Computed values

We ran PBEsol on CdMgZn3O5 (P1) (+2.4% uniaxial strain along [010], other dimensions held) and found that its energy relative to the unstrained cell is 4.024 meV/atom and its uniaxial stress, positive in tension is 4.525 GPa.

We ran r2SCAN on the Ag-In-Sn compound Ag<sub>9</sub>InSn<sub>2</sub> (P-6m2, no. 187) ((0001) in-plane biaxial strain of +3%, no out-of-plane cell relaxation) (remark: doubtful) and found that its energy relative to the unstrained cell is 17.90 meV/atom.

We ran MACE-MPA-0 (machine-learned potential) on the cobalt aluminum germanide CoAl<sub>6</sub>Ge<sub>2</sub> (P-6, no. 174) (uniaxial strain ε = -1.5% along [11-20]) and found that its energy relative to the unstrained cell is -0.587 meV/atom and its uniaxial stress, positive in tension is 0.089 GPa.

We ran MS-B86bl on Sn<sub>7</sub>S<sub>2</sub>Se<sub>2</sub>Te<sub>3</sub> (C2/m, no. 12) (uniaxial strain ε = +3% along [100]) and found that its energy relative to the unstrained cell is 4.982 meV/atom and its uniaxial stress, positive in tension is 1.690 GPa.